{"formula": "auricupride (AuCu₃)", "case": "point defect Cr_Au, site fraction 1/8", "xc": "HSE06 hybrid DFT", "average DOS within approximately ±0.4 eV of the Fermi level [states/eV per atom]": 0.222, "spin polarisation in the vicinity of the Fermi level [%]": -1.59, "maximum site-projected spin moment [Bohr magnetons]": 3.927}